| formula | symmetry | system | functional | result |
|---|---|---|---|---|
| Sn2Pt3SSe9 | P3m1, #156 | neutral antisite Se on the Pt sublattice (Se_Pt) (site 1 of 3), supercell size: 45 atoms, reference: pure elements | rVV10 | defect formation energy 1.6 eV |
| Fe2Pd6Ag(001) surface | C2/m, #12 | 7.6 Å slab | GGA-PBEsol | work function 4.4 eV |
| La2HfO5 | Cmcm, #63 | neutral antisite La on the Hf sublattice (La_Hf), supercell size: 48 atoms, reference: pure elements | r²SCAN | defect formation energy 3.8 eV |
| LaY2Ni4Zn2 | C2/m | (010) surface, 6.2 Å film | vdW-DF3-opt1 | density of states N(E) averaged over approximately EF ± 0.2 eV 0.730 states/eV per atom |